{"compound": "3C polytype of SiC (F-43m) with indium substituting for 6.25% of the carbon at a dopant density of 3.0×10²¹ cm⁻³", "system": "periodic array of neutral dopants, at the undoped r2SCAN lattice, no spin-orbit coupling", "method": "r2SCAN", "remark": "not checked against measurements; the valence band edge is ill-defined", "computed centroid of the second-lowest majority-spin impurity band in the band gap, measured from the valence band maximum [eV]": 1.45, "computed E_min − E_VBM of the second-lowest majority-spin impurity band in the gap [eV]": 1.02, "computed top edge of the second-lowest spin-majority impurity band in the band gap relative to the valence band maximum [eV]": 1.87, "filling fraction of the second-lowest in-gap impurity band in the majority-spin channel [%]": 83, "In character of the second-lowest majority-spin impurity band in the band gap [%]": 31, "contribution of the neighbors of In to the second-lowest majority-spin impurity band in the gap [%]": 24}
{"compound": "silicon-doped c-BN (F-43m) (Si on 3.12% of N sites, 2.7×10²¹ Si atoms per cm³)", "system": "periodic array of neutral dopants, at the undoped r2SCAN lattice, site symmetry 3m, no spin-orbit coupling", "method": "TASK on r2SCAN geometries", "remark": "not checked against measurements; another form is close in energy, and other methods may prefer it", "computed centroid of the second-lowest majority-spin impurity band in the band gap, measured from the valence band maximum [eV]": 1.91, "computed E_min − E_VBM of the second-lowest majority-spin impurity band in the gap [eV]": 1.73, "computed top edge of the second-lowest spin-majority impurity band in the band gap relative to the valence band maximum [eV]": 2.15, "filling fraction of the second-lowest in-gap impurity band in the majority-spin channel [%]": 100, "Si character of the second-lowest majority-spin impurity band in the band gap [%]": 26, "contribution of the neighbors of Si to the second-lowest majority-spin impurity band in the gap [%]": 29}